DFT results

crystal, symmetry, case, theory, result
rhombohedral Cr2HfN5Ti2, "R3m, No. 160", -, GGA-PBEsol, unit-cell parameter a 3.020 Å; unit cell dimension c 35.79 Å
monoclinic HfN6Ta2Zr3, "Cm, No. 8", -, r²SCAN, unit-cell parameter a 12.24 Å; b-axis lattice constant 3.095 Å; unit cell dimension c 7.698 Å
In2Au2Sn3, I4mm, -, GGA-PBEsol, unit-cell parameter a 3.297 Å; unit cell dimension c 29.74 Å
monoclinic S3SeZn4, "Cm, No. 8", "Br at the S position (Br_S) (site 1 of 6), 1 in 12", r²SCAN, unit-cell parameter a 26.38 Å; b-axis lattice constant 3.897 Å; unit cell dimension c 6.753 Å; avg. dopant–NN distance (4 neighbors) 2.672 Å; ΔV_atom/V_atom 3.092 %
CaCr2Se4, P2/m, "Br substituting for Se (4-fold site), 1 in 16", r²SCAN, unit-cell parameter a 6.450 Å; b-axis lattice constant 3.795 Å; unit cell dimension c 7.012 Å; avg. dopant–NN distance (4 neighbors) 2.777 Å; ΔV_atom/V_atom 1.604 %
orthorhombic Cu2La2O5, "Pbam, No. 55", "Nb at the La position (Nb_La), 1 in 8", r²SCAN, unit-cell parameter a 5.568 Å; b-axis lattice constant 10.70 Å; unit cell dimension c 3.810 Å; ΔV_atom/V_atom 2.020 %
tetragonal Al4La2Pt3Sn, "P-4m2, No. 115", -, r²SCAN, unit-cell parameter a 4.382 Å; unit cell dimension c 10.62 Å
orthorhombic Ag2SnTe3, "Fdd2, No. 43", "Bi at the Te position (Bi_Te) (site 1 of 3), 1 in 12", r²SCAN, unit-cell parameter a 9.149 Å; b-axis lattice constant 27.55 Å; unit cell dimension c 12.78 Å; avg. dopant–NN distance (4 neighbors) 2.880 Å; ΔV_atom/V_atom -0.105 %
monoclinic BiPd4Se, "C2/m, No. 12", -, r²SCAN, unit-cell parameter a 7.391 Å; b-axis lattice constant 16.07 Å; unit cell dimension c 4.620 Å
tetragonal As2In4PSb, "I-42m, No. 121", -, r²SCAN, unit-cell parameter a 6.180 Å; unit cell dimension c 12.28 Å
triclinic Pb3S2Te, "P-1, No. 2", "Sb at the Te position (Sb_Te), 1 in 4", r²SCAN, unit-cell parameter a 4.339 Å; b-axis lattice constant 7.474 Å; unit cell dimension c 11.53 Å; avg. dopant–NN distance (6 neighbors) 3.116 Å; ΔV_atom/V_atom -0.819 %
monoclinic Bi2LaLi2Na, "C2/m, No. 12", "Ca at the Na position (Ca_Na), 1 in 4", r²SCAN, unit-cell parameter a 8.341 Å; b-axis lattice constant 4.817 Å; unit cell dimension c 7.800 Å; avg. dopant–NN distance (14 neighbors) 3.346 Å; ΔV_atom/V_atom 0.379 %
orthorhombic AlCuSeTe, "I2_12_12_1, No. 24", "Sb at the Se position (Sb_Se), 1 in 8", r²SCAN, unit-cell parameter a 5.832 Å; b-axis lattice constant 5.857 Å; unit cell dimension c 11.62 Å; avg. dopant–NN distance (4 neighbors) 2.569 Å; ΔV_atom/V_atom 1.438 %
VOF2, P1, "Ga substituting for V (site 4 of 4), 1 in 12", r²SCAN, unit-cell parameter a 5.105 Å; b-axis lattice constant 5.113 Å; unit cell dimension c 9.130 Å; avg. dopant–NN distance (6 neighbors) 1.908 Å; ΔV_atom/V_atom -0.284 %
ZnSiO3, Ibam, "Nb substituting for Zn, 25% Nb", GGA-PBEsol, unit-cell parameter a 8.932 Å; b-axis lattice constant 11.22 Å; unit cell dimension c 5.588 Å; avg. dopant–NN distance (4 neighbors) 2.089 Å; ΔV_atom/V_atom -0.184 %
monoclinic Mg3O6Sn2Zn, "Pm, No. 6", -, r2SCAN+D3(BJ), unit-cell parameter a 3.808 Å; b-axis lattice constant 4.106 Å; unit cell dimension c 9.665 Å
tetragonal AlCuGa2Sr, "I-4m2, No. 119", "Ni at the Cu position (Ni_Cu), 1 in 5", r²SCAN, unit-cell parameter a 4.230 Å; unit cell dimension c 10.96 Å; avg. dopant–NN distance (4 neighbors) 2.484 Å; ΔV_atom/V_atom -0.508 %
MgZrPd2, Cmcm, -, r²SCAN, unit-cell parameter a 4.392 Å; b-axis lattice constant 7.600 Å; unit cell dimension c 8.564 Å; density ρ 7.630 g/cc; nearest-neighbor distance averaged over all atoms 2.706 Å; mean bond length at the Pd site for 11-fold coordination 2.830 Å
tetragonal AgInPt6, "P4/mmm, No. 123", "Mg at the Ag position (Mg_Ag), 1 in 4", r²SCAN, unit-cell parameter a 3.998 Å; unit cell dimension c 7.935 Å; avg. dopant–NN distance (12 neighbors) 2.792 Å; ΔV_atom/V_atom -0.309 %
Ba2BiTaO6, R-3, "Ac substituting for Ba, 1 in 8", GGA-PBEsol, unit-cell parameter a 6.130 Å; unit cell dimension c 14.34 Å; avg. dopant–NN distance (3 neighbors) 2.523 Å; ΔV_atom/V_atom 0.163 %
trigonal CrF6Mg, "P312, No. 149", -, r²SCAN, unit-cell parameter a 4.782 Å; unit cell dimension c 4.503 Å
cubic AlIrLiTa, "F-43m, No. 216", -, r²SCAN, unit-cell parameter a 6.128 Å; density ρ 11.75 g/cc; nearest-neighbor distance averaged over all atoms 2.654 Å; shortest nearest-neighbor distance 2.654 Å
hexagonal N2SSbTi4, "P-6m2, No. 187", -, r²SCAN, unit-cell parameter a 3.226 Å; unit cell dimension c 11.82 Å; density ρ 5.822 g/cc; nearest-neighbor distance averaged over all atoms 2.264 Å; shortest nearest-neighbor distance 2.119 Å
tetragonal Hf3Si2, "P4/mbm, No. 127", "Cd at the Hf position (Cd_Hf) (4-fold site), 8.33% Cd", r²SCAN, unit-cell parameter a 6.983 Å; unit cell dimension c 3.666 Å; avg. dopant–NN distance (4 neighbors) 2.857 Å; ΔV_atom/V_atom -0.336 %